Calculated properties

We ran DFT (r2SCAN) on a Zn atom (bonded to 5 O; 3.57 Å from the defect) at an O vacancy holding one H (charge -1; as H on metal; the missing O was bonded to 2 In and 1 Zn; nearest metals In at 2.0 Å, In at 2.1 Å, Zn at 2.7 Å, Zn at 3.5 Å and In at 3.6 Å) in amorphous InGaZnO4 with a low mass density of 5.53 g cm⁻³ (remark: not checked against measurements; a learned potential made the glass; it may ionize in a larger cell; metals trap two of the electrons, and in HSE06 such forms are almost never as stable as charge +1; without the cell's charged background, about 0.2 eV higher per unit of positive charge; with the core hole its sign may differ) and found that its initial-state Zn 1s core-level binding energy shift relative to the Zn average in the defect-free film is 0.11 eV and its initial-state Zn 1s core-level shift (CLS) from the same atom's binding energy in the pristine structure is 0.10 eV.